Calculated properties

crystal	symmetry	case	method	remark	average electron effective mass [m_e]
orthorhombic H	Cmmm, orthorhombic	shear strain of +1.5% between the [010] and [100] directions	rSCAN	-	0.79
trigonal Se	P3$_2$21, trigonal	+1% [0001] uniaxial strain	PBEsol+D3(BJ)	doubtful: the gap is so narrow that the bands may be inverted	0.06
W2Se3S	-	sheet, +2% biaxial strain in its plane	r2SCAN+rVV10	-	0.30
B1 LiF	-	-	LDA	-	0.93
cubic BN	-	-	MS2	-	0.37
tetragonal ordered Ge$_{0.5}$Si$_{2.5}$N$_4$	I$\bar{4}$, tetragonal	+4.5% equibiaxial strain in (100), other strain components zero	r2SCAN+D3(BJ)-ATM	-	0.44
orthorhombic ordered Ga$_{0.75}$Al$_{0.25}$N	Amm2, orthorhombic	-1% [010] uniaxial strain	PBE	-	0.21
MgZn2O3	P3m1	at 8 GPa	rev-vdW-DF2	-	0.22